crystal; symmetry; functional; electronic density of states near the Fermi level (within about 0.2 eV) [states/eV per atom]; average electron speed at the Fermi level [10⁵ m/s]
Pd3Sn; #225; LAK; 0.418; 8.556